Formula & System & Functional & Remark & Result \\
\hline
bare InP (110) substrate & N atom (in C2H6N; bonded to 2 C, and to In of the surface) of the adsorbed product of the step Hf(NMe2)4 → Hf(NMe2)3* + NMe2*, coverage 0.68 per nm² & HSE06 ΔSCF on r2SCAN+rVV10 geometries & its lab check passed, but had no case like this; the product may have lower forms & N 1s binding energy (referenced to the vacuum level of the adsorbate-free surface, calibrated to one measured line) 401.79 eV \\
model native oxide of Mo: a-MoO3, 4.1 OH nm⁻² & tetrakis(dimethylamido)molybdenum adsorbed, 1.46 nm² cell & r2SCAN+rVV10 & one patch of a glass that a learned potential made & difference in cell dipole moment, after minus before adsorption (positive if its positive end points outward) 1.50 e Å; ΔZPE for adsorption 0.15 eV; ΔS_ads (harmonic, 250 °C, 1 bar) -226 J/(mol K) \\
amorphous InGaZnO4 of low density (4.75 g/cm³) & In atom (with a share of the trapped electrons; neighbours O at 2.06, 2.13 and 2.22 Å; nearest metal Zn at 2.92 Å; 5.11 Å from the defect) at interstitial H (charge -1; as a hydroxyl; nearest metals Zn at 2.3 Å, In at 2.6 Å, In at 2.7 Å, In at 2.8 Å and Ga at 2.9 Å) & r2SCAN meta-GGA & not checked against measurements; a learned potential made the glass; metals trap two of the electrons, and in HSE06 such forms are almost never as stable as charge +1; includes a lasting rearrangement of the glass; without the cell's charged background, about 0.2 eV higher per unit of positive charge; with the core hole its sign may differ & initial-state In 1s core-level binding energy shift relative to the In average in the defect-free film 0.20 eV; initial-state ΔBE(In 1s) vs. the same atom without the defect -0.38 eV \\
HfO2 (T phase, P42/nmc symmetry) & clamped to the polar phase's (001) plane at +1% biaxial strain, in its own lowest orientation & r2SCAN meta-GGA & the same calculation in r2SCAN+rVV10 missed its lab check; linear only in small fields; functionals disagree widely & εr^S (static, mean) 363.5; ε⊥ at constant strain (4-fold axis in-plane) 488.8; lowest principal clamped static permittivity ε^S 16.3; intermediate principal static dielectric constant (strain-clamped) 486.7; largest principal static εr at constant strain 587.3 \\
amorphous Si3N4, surface groups: 4.3 NH2/nm² + 4.3 NH/nm² & AsH3 adsorbed, 1.16 nm² cell, gas at 10 Pa & transition-state theory on r2SCAN+rVV10 & not checked against measurements; one patch of a glass that a learned potential made; the slab has a lower form & log10 θ_mol,eq (fractional, non-reactive) at 250 °C -7.8 \\
ionizing electron–AsH(OH) collision producing AsH + OH⁺ + 2e in the gas phase & - & r2SCAN-D4//ωB97X-D3(BJ) & not checked against measurements & thermochemical threshold Eth(0 K) 16.23 eV \\
the transition state of the gas-phase reaction Hf(CH3O)3Cp + SiH3NHSiH3 → Hf(N(SiH3)2)(CH3O)3 + CpH & singlet path; second reactant: a molecular model of an imide bridge; surface modeled: silicon nitride & ωB97X-D3(BJ) & - & bond-breaking Hf···C distance 2.65 Å; Mayer bond order for the Hf-C bond being cleaved 0.51; bond-breaking H···N distance 1.41 Å; Mayer bond order for the H-N bond being cleaved 0.27; length of the developing hafnium–nitrogen bond 2.21 Å; Mayer bond order (MBO) of the Hf–N bond being formed 0.58 \\
clean Si(111)-2×2 with adatoms & band of the Si-Cl stretch of Cl bonded to Si (2 modes per cell) at the reacting site after the step SiH2Cl2(g) → SiH2Cl* + Cl* (at an adatom and the nearest rest atom (bare Si and bare Si)), 1.5 nm² cell & rev-vdW-DF2 & the product may have lower forms & intensity-weighted mean harmonic frequency 510 cm⁻¹ \\
layered hexagonal phase of AlN containing boron at 12.5% and yttrium at 12.5% of the cation sites, constrained to stay flat & stress-free, one quasi-random Al36B6Y6N48 cell & r2SCAN meta-GGA & not checked against measurements & total energy difference with respect to the wurtzite phase 283.1 meV per formula unit \\
gas-phase reaction Ti(SiMe3)(NMe2)3 → Ti(NMe2)3 + SiMe3 & - & a collision-limit estimate on ωB97M-V//PBE0-D3(BJ) & not checked against measurements & upper bound on log10(k∞/s⁻¹) at 200 °C -5.0; upper bound on log10(k∞/s⁻¹) at 300 °C -0.7; upper bound on log10(k∞/s⁻¹) at 400 °C 2.3 \\
(100) ScF3 at the fivefold site & reaction Sc* + 3 F* + C2H6(g) → Sc vacancy + ScF2(C2H5)(g) + HF(g) at a top Sc atom (originally bonded to 5 F), 1.62 nm² cell & HSE06-D3(BJ)//r2SCAN+rVV10 & r2SCAN+rVV10 missed its lab check on which materials etch; the vacancy's form may be peculiar to r2SCAN+rVV10 & ΔE_overall per atom removed 8.33 eV \\
gas-phase dissociative ionization e⁻ + MoCp2Me2 → MoCp2Me + CH3⁺ + 2 e⁻ & - & ωB97M-V//ωB97X-D3(BJ) & not checked against measurements & thermochemical threshold Eth(0 K) 11.54 eV \\
otherwise H-passivated Si(001)-2×1 surface & reaction GaCl3(g) → GaCl2* + Cl* (dissociative adsorption) at the two atoms of one dimer (bare Ge and bare Ge), 2.36 nm² cell & ωB97M-V//r2SCAN+rVV10 & not checked against measurements & ΔE_rxn from the separated reactants to the product, at the most favourable site found -2.29 eV \\
non-crystalline Zr2Al2O7 & reaction Zr-O + H2O → Zr-OH + H-O of one molecule with one Zr-O bond, at one 1.97 Å bond picked for a low product, with the attacked Zr bonded to 6 O, and the leaving O to 3 Zr at angles of 104° and 146° to the bond & rev-vdW-DF2 on r2SCAN+rVV10 geometries & the same calculation in r2SCAN+rVV10 missed its lab check on reaction energies; a learned potential made the glass; other bonds change too; the search is unsure in glasses with a metal; the molecule splits at another bond first; the attacked bond doesn't fully break & ΔE_rxn (vs. free molecule + empty glass, negative = favourable) -0.81 eV \\
surface reaction Ta(NH3)Cl5* → TaCl5* + NH3* on the N termination of ε-phase TaN(10-11) & - & rev-vdW-DF2 & this method puts whole depositions too far uphill & reaction energy at infinite separation of the adsorbed species -0.92 eV \\
gas-phase reaction HfCl4 + cyclo[OSiH2OSiH2OSiH2OSiH2] → Hf(OSiH2OSiH2OSiH2OSiH2Cl)Cl3 & second reactant: a molecular model of a siloxane ring of four Si; surface modeled: silica & ωB97X-D3(BJ) & the new group bends back onto the metal, which a surface may not allow & Hf···Cl distance for the cleaved bond in the product 4.84 Å; Mayer bond index for the cleaved Hf-Cl bond in the product 0.00; r_Hf–O (new bond, product geometry) 1.93 Å; Hf-O Mayer BO (bond formed, product) 0.98; r_Si–Cl (new bond, product geometry) 2.03 Å; Si-Cl Mayer BO (bond formed, product) 1.20 \\
anatase TiO2 with 1 Er for Ti and 1 F for O in 8 formula units & lowest arrangement found, stress-free, space group Cmm2 & r2SCAN+rVV10 & not checked against measurements; 4f levels left out & normalized projection of the VBM onto O atoms 0.94; Ti contribution to the conduction band minimum 0.98 \\
polar o-phase of Hf0.5Zr0.5O2 (Pca2_1) with Ge substituting 6.25% of the cations and 3.12% of the O sites left vacant without charge compensation & stress-free, one quasi-random Hf15Zr15Ge2O62 cell, single domain, axis 1 the long one and 3 along the polarization as counted from fluorite & r2SCAN+rVV10 & not checked against measurements & piezoelectric tensor component d31 -5.0 pm/V; piezoelectric tensor component d32 -3.8 pm/V; piezoelectric tensor component d15 -9.2 pm/V; piezoelectric tensor component d24 7.3 pm/V \\
gas-phase dissociative electron attachment e⁻ + HfCl3(OSiMe3) → HfCl3 + OSiMe3⁻ & - & B2GP-PLYP-D3(BJ)//ωB97X-D3(BJ) & not checked against measurements & thermochemical threshold Eth(0 K) 3.40 eV \\
Hacac adsorbed on Mo(321) & Hacac: acetylacetone (enol) & detailed balance with unit sticking on rev-vdW-DF2 & this method missed its lab check on binding energies & log10 of the rate constant for desorption in s⁻¹ at 200 °C -11.5; log10 of the rate constant for desorption in s⁻¹ at 300 °C -6.3; log10 of the rate constant for desorption in s⁻¹ at 400 °C -2.6 \\
shorted BaTiO3 FeCAP (P4mm phase, (001) orientation) with SrO-terminated SrMoO3(001) on both sides & 17 cation planes thick, ending in TiO2, cubic perovskite SrMoO3 strained to fit the film, abrupt single-domain model, at the interface that the polarization points toward & r2SCAN+rVV10 & not checked against measurements & surface density of contacts between the film's Ti and the electrode's O 6.4 per nm²; minimum d(Ti–O) across the interface (film Ti, electrode O) 1.90 Å; average contact length d_avg from titanium in the film to oxygen in the electrode 1.90 Å; surface density of contacts between the film's O and the electrode's Sr 25.4 per nm²; minimum d(O–Sr) across the interface (film O, electrode Sr) 2.71 Å; average contact length d_avg from oxygen in the film to strontium in the electrode 2.71 Å \\
Mo(CO)5 adsorbed on the Si-terminated (112) surface of tetragonal MoSi2 precovered with Si at 15.7 nm⁻² & 1.65 nm² cell & optB88-vdW//rev-vdW-DF2 & the same calculation in rev-vdW-DF2 missed its lab check on clean surfaces; the search may have missed a lower arrangement of the layer; the layer is metastable & formation energy relative to Mo(s), CH4(g), H2O(g) and H2(g) 7.62 eV; E_ads − E_ads(clean surface), positive if weaker -0.13 eV \\
gas-phase ion-pair formation e⁻ + NbO(OMe)2 → NbO(OMe)⁺ + OCH3⁻ + e⁻ & - & B2GP-PLYP-D3(BJ)//ωB97X-D3(BJ) & not checked against measurements & thermochemical threshold Eth(0 K) 10.31 eV \\
amorphous phase of In-Ga-Zn-O with 1:3:2 cation stoichiometry & Zn atom (bonded to 6 O; 2.73 Å from the defect) at interstitial H (charge +1; as a hydroxyl; nearest metals Zn at 2.4 Å, In at 2.4 Å, Zn at 2.5 Å, Zn at 2.7 Å and Zn at 2.7 Å) & LAK on r2SCAN geometries & such values missed their lab check; a learned potential made the glass & C_Q(⁶⁷Zn) 12.5 MHz \\
thermal ALD of Al3Ti on Al-terminated Al3Ti(110) from TiCpCl3, then Al(CH3)3 & doses: 10 Pa for 2 s then 100 Pa for 10 s, with 5 s purges & a mean-field microkinetic model on RPBE//rev-vdW-DF2 (worse than guessing on published processes) & this model missed its lab check; the model has no sink for the precursor's carbon, so any that stays limits growth; saturation is unsure, as dense layers rebuild the surface; the cycles deposit an excess of the co-reactant's metal, with solid C favoured; the co-reactant alone keeps depositing its own metal & net growth per cycle of aluminum at a deposition temperature of 400 °C 20 atoms/nm²; net growth per cycle of titanium at a deposition temperature of 400 °C 0.00 atoms/nm² \\
native copper oxide modeled as Cu2O(100) with 5.6 bridging OH nm⁻² & reaction AlMe3 → C3H8Al* + H* (by C-H scission; AlMe3 = trimethylaluminium), 1.43 nm² cell, gas at 10 Pa & transition-state theory on optB88-vdW//r2SCAN+rVV10 & r2SCAN+rVV10 missed its lab check on sticking probabilities; a lower path may exist; with estimated vibrations & log10 of the rate constant from the adsorbed state in s⁻¹ at 250 °C -0.7 \\
the gas-phase ligand exchange Ru(EtCp)2 + AlCl3 → Ru(EtCp)Cl + Al(EtCp)Cl2 & - & PBE0-D3(BJ)//ωB97X-D3(BJ) & not checked against measurements & ΔrH(298 K) 230.4 kJ mol⁻¹ \\
NH3(ads) on clean Cu(111) & coverage 1.14 per nm², intact & vdW-DF2 & - & shortest bond from adsorbate N to surface Cu 2.21 Å \\
(2×2)-O_hcp/Ru(0001) at θ_O = 0.25 & surface Ru atom (bonded to 9 Ru, and to 2 C of the adsorbate; 1.0 Å below the adsorbate-free surface's top heavy atom) beside intact adsorbed 1,3-dimethylimidazol-2-ylidene, coverage 0.99 per nm² & RPBE ΔSCF on r2SCAN+rVV10 geometries & its lab check passed, but had no case like this; a bond of the surface opens & Ru 3d5/2 core-electron binding energy (CEBE) from EF on a scale anchored to one measured line 279.91 eV; ruthenium 3d5/2 core-electron binding energy shift (ΔCEBE) from the same level in the substrate -0.09 eV \\
slab model of the tetragonal ZrO2 (101) surface (P42/nmc, free-standing, 6 cation layers) & indexed on a 3.6 × 3.6 × 5.2 Å cell, bare, doped with 1 La for Zr and 1 interstitial H per 45 Å² cell, dopants in the outermost cation layer & one-shot HSE06 on r2SCAN+rVV10 orbitals and geometries & the same calculation in r2SCAN+rVV10 missed its lab check & relative energy of La at this site vs. the film center (negative if more stable here) -2.511 eV per La \\
the gas-phase dissociative ionization e⁻ + SiCl3(OiPr) → SiCl3 + OiPr⁺ (rearranged) + 2 e⁻ & - & r2SCAN-D4//ωB97X-D3(BJ) & not checked against measurements & thermochemical threshold Eth(0 K) 10.45 eV \\
product complex for the gas-phase ligand-exchange reaction Hf(CH3O)4 + Al(CH3)3 → Hf(CH3O)3(CH3) + Al(CH3O)(CH3)2 & singlet & ωB97X-D3(BJ) & - & separation of the aluminum and oxygen atoms between which the reaction forms a bond 1.83 Å; Mayer bond order of the Al–O bond formed in the reaction 0.62 \\